Compound & Space group & System & Method & Remark & Result \\
\hline
α-cristobalite SiO2(101) with 4.9 single silanols per nm² & - & reaction O-SiMeCl2* + NH3 → O-SiMeCl(NH2)* + HCl (co-reactant's ligand exchange; following O-H* + SiMeCl3 → O-SiMeCl2* + HCl; the grafted Si is bonded to one O of the surface), 1.63 nm² cell & r2SCAN+rVV10 & - & highest occupied level of the slab relative to the vacuum level before the reaction -7.94 eV; vacuum-referenced LUMO level of the slab prior to the reaction -1.35 eV; highest occupied level of the slab relative to the vacuum level after the reaction and removal of any gaseous product -7.38 eV; lowest unoccupied eigenvalue of the final-state slab (E$_{vac}$ = 0, any gas-phase product removed) -1.36 eV \\
hydroxylated ($\bar{1}$11) surface of monoclinic HfO$_{2}$ with 2.3 terminal and 2.3 bridging OH groups per nm² & - & intact adsorbed COS, coverage 0.76 per nm² & r2SCAN on r2SCAN+rVV10 geometries & at best metastable, as a reacted form is lower & vacuum level with the adsorbate relative to that of the adsorbate-free surface 0.42 eV \\
adsorbate-free Ru(0001) & - & surface Ru atom (bonded to 9 Ru, and to Br of the adsorbate; level with the adsorbate-free surface's top heavy atom; one of 3 alike) beside intact adsorbed SiBr4, coverage 0.99 per nm² & RPBE ΔSCF on r2SCAN+rVV10 geometries & its lab check passed, but had no case like this; at best metastable, as a reacted form is lower & binding energy of the Ru 3d5/2 photoemission line (zero at the Fermi level, calibrated using one measured line) 279.70 eV; ΔE$_{B}$(Ru 3d5/2) relative to the substrate line -0.29 eV \\
Ge–O rupture in Ge(GeH$_{3}$)$_{2}$(OH)–OGeH$_{3}$ by HCl in aqueous medium (cluster model, native GeOx) & - & 3 further explicit waters, etchant at 1 mol/L, its parts already together, associative path & LC-ωPBE-D3(BJ)/SMD//B3LYP-D4 & this method missed its lab check; in ωB97M-V/SMD it lies below a neighboring minimum, so is no barrier from that side & ΔG‡(TS2) with respect to the separated reactants for Ge–O bond scission at 25 °C 7.3 kJ mol⁻¹ \\
monoclinic ZrO2 & P21/c & F on O's site next to La on Zr's site, charge +1, spin 1/2, on the O site with 3 Zr at a mean 2.09 Å, about C1 symmetry, nucleus: Zr with 7 O at 2.02 to 2.37 Å, 2.12 Å from the atom with the most spin & DD-PBE0 on HSE06 geometries & a lower, rearranged state exists & quadrupole interaction constant eQV_zz/h for zirconium-91 -45.8 MHz; net unpaired spin inside the atomic Voronoi polyhedron -0.014 electrons \\
the reaction Hf(Cp)* → Hf(cyclo[CCHCHCHCH])* + H* on Hf/N-terminated HfN(100) & - & - & harmonic transition-state theory on RPBE//rev-vdW-DF2 & - & log₁₀ of the forward rate constant k$_{f}$ (s⁻¹) at 200 °C -2.7; log₁₀ of the forward rate constant k$_{f}$ (s⁻¹) at 300 °C -0.1; log₁₀ of the forward rate constant k$_{f}$ (s⁻¹) at 400 °C 1.8; log₁₀(k_−1/s⁻¹), reverse step, per site with θ = 1 for each reacting adsorbate, T = 300 °C 0.5 \\
Ir(111), with a quarter layer of O in fcc hollows (2×2) & - & surface Ir atom (bonded to 9 Ir, and to N of the adsorbate; 1.1 Å below the adsorbate-free surface's top heavy atom) beside intact adsorbed tBuNH2, coverage 0.98 per nm² & r2SCAN on r2SCAN+rVV10 geometries & - & Q$_{Bader}$ of Ir (ground state) 0.12 e; Bader charge of Ir with the core hole (hole charge included) -0.04 e \\
adsorbate-free Ti(0001) & - & surface Ti atom (bonded to 9 Ti, and to Cl of the adsorbate; level with the adsorbate-free surface's top heavy atom; one of 5 alike) beside the adsorbed product of the step MoCl5 → MoCl4* + Cl*, coverage 0.84 per nm² & r2SCAN ΔSCF on r2SCAN+rVV10 geometries & its lab check passed, but had no case like this; the product may have lower forms & binding energy of the Ti 2p3/2 photoemission line (zero at the Fermi level, calibrated using one measured line) 453.67 eV; ΔE$_{B}$(Ti 2p3/2) relative to the substrate line -0.05 eV; Ti 2p3/2 BE shift from the substrate line (initial-state part only) 0.10 eV; Ti 2p3/2 final-state shift vs. the substrate line -0.15 eV \\
Ta(NMe2)5 adsorbed on bare GaN(10-10) & - & coverage 0.55 per nm², reacted: split into TaC8H24N4 (on Ga and N) and C2H6N (on Ga), 1 Ta-N bond opened & ωB97M-V//r2SCAN+rVV10 & not checked against measurements; other products may be lower & adsorption energy with surface reaction, referenced to the gas-phase molecule (exothermic negative) -2.99 eV \\
dissociation of surface-bound SiClN(C(CH$_{3}$)(NCH$_{3}$))(CH$_{3}$) into surface-bound SiN(C(CH$_{3}$)(NCH$_{3}$))(CH$_{3}$) and Cl on Ni/Si-terminated NiSi(010) (axes b < a < c) & - & - & r2SCAN+rVV10//rev-vdW-DF2 & not checked against measurements & ΔE of reaction with adsorbates at infinite separation -0.15 eV \\
elementary step ZrF$_{4}$(ads) + AlH$_{2}$(ads) → AlH$_{2}$F(ads) + ZrF$_{3}$(ads) on Al-terminated D0_23 ZrAl$_{3}$(110) & - & - & rev-vdW-DF2 & this method missed its lab check & activation energy relative to the separately adsorbed reactants 0.76 eV \\
Ge–Ge bond rupture on OH⁻ attack in aqueous medium (germanium represented by the cluster Ge(GeH$_{3}$)(OH)$_{2}$–GeH$_{3}$) & - & 4 further explicit waters, etchant at 1 mol/L, associative path & PBE0-D3(BJ)/SMD//B3LYP-D4 & this method missed its lab check & ΔG$_{RC}$ relative to isolated reactants (T = 25 °C) 0.3 kJ mol⁻¹; Gibbs free energy of the first transition state (Ge-O bond formation and H transfer) relative to the separated reactants at 25 °C 31.2 kJ mol⁻¹; free energy of intermediate 1 (adduct) at 25 °C with respect to the separated reactants 30.2 kJ mol⁻¹; free energy of the Ge–Ge cleavage transition state TS2 at 25 °C relative to the reactants at infinite separation 59.3 kJ mol⁻¹; relative Gibbs energy ΔG of INT2 (bond cleaved, incoming group bound to the central atom, 25 °C, separated reactants as zero) 48.5 kJ mol⁻¹; Gibbs energy ΔG of transition state 3 (hydrogen transfer step) with respect to infinitely separated reactants at 25 °C 67.0 kJ mol⁻¹ \\
V_O carrying 2 extra H atoms near the amorphous SiO$_{2}$/orthorhombic Hf$_{0.5}$Zr$_{0.5}$O$_{2}$(100) interface & - & 5.9 Å into the orthorhombic Hf0.5Zr0.5O2 from interface 1 & hybrid DFT (HSE06) & one site in one model & M$_{tot}$ (spin) for charge state +2 0.00 μ_B \\
V_O defect in the vicinity of the interface between HfO$_{2}$ and the Ga-terminated (001) surface of GaAs & - & 0.1 Å into the GaAs from interface 1, the upper cation-terminated (001) face of GaAs against HfO2, total charge 0, reaction: the O vacancy + H2 → 2 H on its cations & HISS + transition-state theory with a kT/h prefactor & one path at one site in one model; the products have a lower arrangement; not checked against measurements & log10 k$_{r}$ (s⁻¹, ZPE-corrected, T = 125 °C) -4.2; log10 k$_{r}$ (s⁻¹, ZPE-corrected, T = 400 °C) 3.0 \\
α-quartz GeO2 & P3121 & interstitial H, charge +1, C1 symmetry, local vibrational mode: the 2nd highest of 3, a bend or wag of H across its bond to O & RPBE at r2SCAN's lattice & - & harmonic wavenumber ν̃ 1219 1/cm \\
Hf + Tl system (two neutral atoms in free space) & - & lowest electronic state found, head-on collision, by centre-of-mass energy & scalar-relativistic r2SCAN & not checked against measurements; lacks spin-orbit coupling, which matters here & minimum interatomic separation R$_{min}$ in a collision at 1 eV 2.215 Å; minimum interatomic separation R$_{min}$ in a collision at 3 eV 2.074 Å; minimum interatomic separation R$_{min}$ in a collision at 10 eV 1.836 Å; minimum interatomic separation R$_{min}$ in a collision at 30 eV 1.573 Å; minimum interatomic separation R$_{min}$ in a collision at 100 eV 1.271 Å \\
LaCl$_{3}$ (10$\bar{1}$0) & - & reaction La(CF3COO)2* + Cl* → La vacancy + LaCl(CF3COO)2(g) at a top La atom (originally bonded to 8 Cl), 1.96 nm² cell & HSE06-D3(BJ)//r2SCAN+rVV10 & not checked against measurements & energy required for desorption of the etch product 5.11 eV \\
β-Si$_{3}$N$_{4}$(0001) with NH$_{2}$ and NH coverages of 6.0 and 6.0 nm⁻² & - & band of the antisymmetric deformation of CH3 bonded to N (mixed with the antisymmetric deformation of CH3 bonded to C; scissor of CH2 bonded to C and N; 5 modes per cell) at the reacting site before the step N-Hf(NH2)(NEtMe)2* + NH3 → N-Hf(NH2)2(NEtMe)* + HNEtMe (earlier: Hf(NEtMe)4 binds at N-H and loses NEtMe as HNEtMe, then NH3 replaces the grafted group's NEtMe with NH2, releasing HNEtMe), 1.5 nm² cell & r2SCAN+rVV10 & not checked against measurements & infrared band strength per cell for out-of-plane polarisation 2.9 km/mol \\
CH$_{2}$CC* dissociation to CHCC* + H* on the CoSi$_{2}$(110) surface exposing both Co and Si & - & - & harmonic transition-state theory on optB88-vdW//rev-vdW-DF2 & the same calculation in rev-vdW-DF2 missed its lab check on barriers & log₁₀ of the forward rate constant k$_{f}$ (s⁻¹) at 200 °C 6.1; log₁₀ of the forward rate constant k$_{f}$ (s⁻¹) at 300 °C 7.3; log₁₀ of the forward rate constant k$_{f}$ (s⁻¹) at 400 °C 8.2; log₁₀(k_−1/s⁻¹), reverse step, per site with θ = 1 for each reacting adsorbate, T = 300 °C 7.3 \\
amorphous In-Ga-Zn oxide (In:Ga:Zn = 2:1:1) & - & Zn atom (bonded to 3 O and 1 H; to 4 O without the defect; 1.99 Å from the defect) at an O vacancy holding two H (charge +2; as one H on metal and a hydroxyl; the missing O was bonded to 1 In, 2 Ga and 1 Zn; nearest metals Ga at 1.7 Å, Zn at 2.0 Å, In at 2.2 Å, Ga at 2.9 Å and In at 3.8 Å) & DFT (r2SCAN) & such values missed their lab check; a learned potential made the glass & zinc-67 quadrupolar coupling C_Q 37.7 MHz; electric field gradient asymmetry parameter 0.36 \\
elementary step CH$_{3}$CH(CH$_{3}$)OH* + * → CH$_{3}$CH(CH$_{2}$)OH* + H* on Pt(111) & - & - & harmonic transition-state theory on RPBE//rev-vdW-DF2 & the reactant is unbound in this method, so this means little & log₁₀ of the forward rate constant k$_{f}$ (s⁻¹) at 200 °C 2.1; log₁₀ of the forward rate constant k$_{f}$ (s⁻¹) at 300 °C 3.8; log₁₀ of the forward rate constant k$_{f}$ (s⁻¹) at 400 °C 5.1 \\
clean Si(111)-(2×2) with adatoms & - & reaction H2S(g) → SH* + H* (dissociative adsorption; SH goes to the Si adatom and H to the Si rest atom) at an adatom and the nearest rest atom (bare Si and bare Si), 1.54 nm² cell & r2SCAN+rVV10 & not checked against measurements & adsorption energy before reaction (negative if bound) -0.38 eV; reaction energy from separated reactants to product -2.33 eV \\
amorphous In-Ga oxide (In:Ga = 2:1) & - & O atom (bonded to 2 In and 2 Ga; 3.05 Å from the defect) at interstitial H (charge -1; as H on metal; nearest metals Ga at 1.8 Å, In at 1.9 Å, Ga at 2.5 Å, Ga at 2.9 Å and Ga at 3.1 Å) & LAK on r2SCAN geometries & such values missed their lab check; a learned potential made the glass; usually not the lowest form at this charge & ¹⁷O C_Q 2.39 MHz \\
antiparallel PbCl$_{2}$ bilayer built from CdI$_{2}$-type layers, AbC AcB stacked & - & sites lettered from the bottom, anions in capitals & DFT (LDA) & not checked against measurements & VB edge position relative to E$_{vac}$ on the upper side -7.309 eV; E$_{CBM}$ − E$_{vac}$ (top side) -4.635 eV \\